Q: What does PBEsol give for the band of the symmetric Ge-O stretch of OH bonded to Ge (one mode per cell) at the reacting site before the step Ge-O-H* + Hf(NMe2)4 → Ge-O-Hf(NMe2)3* + HNMe2 (earlier: GeCl4 binds at O-H and loses Cl as HCl, then H2O replaces the grafted group's Cl with OH, releasing HCl (three times)) on hydroxylated α-cristobalite SiO2(101) (single silanols, 4.9 OH/nm²) (lateral cell size 1.6 nm²)?
A: The average interatomic distance in the bonds that stretch is 1.773 angstrom.